Computed values

crystal	space group	case	experiment	theory	calculated band gap Eg [eV]
rhombohedral cadmium oxide (CdO)	#160	-	CdO (phase not stated): band gap = 0.84 eV (low-temperature data where available)	PBEsol+U	0.0
Ti4S5Te3	P3m1	-	-	HSE06+D3(BJ)	0.0
trigonal AlGaScN3	#156	under biaxial strain of -1.5% in the (0001) plane	-	vdW-DF-C09	1.3
In3SeS	P2/m	-	-	DFT (LDA)	0.0
zinc-blende ZnS	#216	under biaxial strain of +1% in the (111) plane	unstrained ZnS (sphalerite, F-43m): band gap = 3.6 eV (at Γ)	DFT-PBEsol	2.0
Cd3S2Se	Cmc21	-	-	GW (G₀W₀@HSE06)	2.3
rhombohedral Al4BNP4	#160	-	-	DFT-PBEsol	0.4
tetragonal VZnAgO4	#82	-	-	DFT (LDA)	1.9
wurtzite beryllium selenide	-	strained +4.5% in shear between [1-100] and [11-20]	unstrained BeSe (adamantine, F-43m): band gap = 4.3 eV (300 K)	GW (G₀W₀@r²SCAN)	4.3
trigonal ZnCd3S2Te2	#156	pressure: 1.5 GPa	-	hybrid DFT (HSE06)	1.0
Ca2Zn3La	P4/mmm	-	-	hybrid DFT (HSE06)	0.0
rhombohedral BiSc2Se	#166	fixed In2BiSe cell	-	hybrid DFT (HSE06)	0.0
1T-germanium ditelluride	-	-	GeTe2 (phase not stated): optical gap = 0.82 eV (film, annealed at 100 °C, partly crystallised, Tauc plot)	rVV10+SOC	0.0
trigonal GaBAs2	#156	-	-	DFT-PBEsol	0.0
YGa2AlN4	Pmm2	-	-	rVV10	1.6
orthorhombic Al2Ga2InAs5	#44	-	-	hybrid DFT (HSE06)	1.6